Computed values

crystal & symmetry & system & functional & remark & result \\
\hline
ordered W₀.₇₅Mo₀.₂₅S₂ & P6̄m2 & +2.4% (0001) biaxial strain, out-of-plane dimension fixed & PBE+D3(BJ) & - & harmonic average of the effective mass of holes over crystal directions 0.619 m_e; energy difference ΔE with respect to the unstrained lattice 17.45 meV atom⁻¹; direction-averaged in-plane stress σip (positive for tension) 6.580 GPa \\
corundum-type Ga₂O₃ & - & - & DFT (PBEsol) & - & harmonic average of the effective mass of holes over crystal directions 1.361 m_e \\
defect chalcopyrite In₂CdTe₄ & - & - & DFT (PBEsol) & - & harmonic average of the effective mass of holes over crystal directions 0.169 m_e \\
ordered Sn₀.₅Ge₀.₂₅Si₀.₂₅O₂ & Pmmm & +2% (100) biaxial strain, out-of-plane dimension fixed & DFT (r2SCAN) & - & harmonic average of the effective mass of holes over crystal directions 1.667 m_e; energy difference ΔE with respect to the unstrained lattice 10.94 meV atom⁻¹; direction-averaged in-plane stress σip (positive for tension) 8.455 GPa \\
HgBaO₂ & R3̄m & uniaxially strained by +1.6% along [11̄00] & DFT (PBE) & doubtful & harmonic average of the effective mass of holes over crystal directions 1.348 m_e \\
PbZrSr₂O₆ & Amm2 & - & PBEsol+U & - & harmonic average of the effective mass of holes over crystal directions 1.276 m_e \\
PbTlI₂Br & P4/mmm & - & AM05 & - & harmonic average of the effective mass of holes over crystal directions 0.112 m_e \\
ScInAlN3 & Imm2 & - & DFT (PBEsol) & - & harmonic average of the effective mass of holes over crystal directions 0.515 m_e \\